Calculations on the conversion of surface-bound Zn(C2H5)2F and MoF4 into surface-bound Mo(C2H5)F4 and Zn(C2H5)F on Mo(110) with harmonic transition-state theory on r2SCAN+rVV10//rev-vdW-DF2 (remark: the same calculation in rev-vdW-DF2 missed its lab check on barriers; the barrier may be far too high, as the path may not begin at the reactant's lowest pose; only an estimate, as no saddle converged) yield a log10 k_b (s⁻¹ per site, unit coverages) at 300 °C of 5.0.